r²SCAN gives Mg4Pd6BiSb (space group C2/m, no. 12) a mean bond length at the Sb site for 8-fold coordination of 2.762 Å and a mean bond length at the Bi site for 8-fold coordination of 2.882 Å.